Simulation summary

Ca3Ce3Sn2 (Pmmm, No. 47) / revPBE / theoretical band gap 0.0 eV